Computed values

Q: What does WC give for a (001) film of HfGe (about 10 Å thick, with Pb for the outermost Ge)?
A: The D(E) averaged from about 0.2 eV below to about 0.2 eV above E<sub>F</sub> is 0.621 states/eV per atom.

Task: estimate the r2SCAN result for a Bi<sub>2</sub>La<sub>3</sub>S(11-20) slab in P-3m1 (thickness t = 6.7 Å).
Answer: D(E) averaged from about 0.2 eV below to about 0.2 eV above E<sub>F</sub> 0.405 states/eV per atom

Task: estimate the MS1 result for a slab cut parallel to the (010) plane of Al<sub>2</sub>CoNi<sub>2</sub>Ti (approximately 12 Å thick, indexed in the ordered unit cell, with Ge on the outermost Al sites).
Answer: D(E) averaged from about 0.2 eV below to about 0.2 eV above E<sub>F</sub> 0.630 states/eV per atom

Q: What does HSE06 give for an IrNiScTi(1 1 0) slab in F-43m (thickness t = 10.9 Å)?
A: The D(E) averaged from about 0.2 eV below to about 0.2 eV above E<sub>F</sub> is 0.525 states/eV per atom.

Task: estimate the r2SCAN result for a Co<sub>2</sub>Mn(0 0 1) slab in Cmcm (thickness t = 5.8 Å).
Answer: D(E) averaged from about 0.2 eV below to about 0.2 eV above E<sub>F</sub> 0.671 states/eV per atom, spin polarization near E<sub>F</sub> -54.36 % and largest single-site spin moment (m<sub>max</sub>) 3.641 μB

Q: What does BEEF-vdW give for a S<sub>2</sub>Sb<sub>5</sub>Se<sub>5</sub>(1 0 0) slab in C2/m (thickness t = 19.7 Å)?
A: The D(E) averaged from about 0.2 eV below to about 0.2 eV above E<sub>F</sub> is 0.319 states/eV per atom.

Task: estimate the HSE06 result for Pd<sub>2</sub>Ta in I4/mmm.
Answer: D(E) averaged from about 0.2 eV below to about 0.2 eV above E<sub>F</sub> 0.320 states/eV per atom and average v<sub>F</sub> 5.956 10⁵ m/s

Q: What does r2SCAN+rVV10 give for a (0 0 1) slab of hafnium dodecaboride (HfB<sub>12</sub>) in Fm-3m (thickness t = 7.3 Å)?
A: The D(E) averaged from about 0.2 eV below to about 0.2 eV above E<sub>F</sub> is 0.202 states/eV per atom.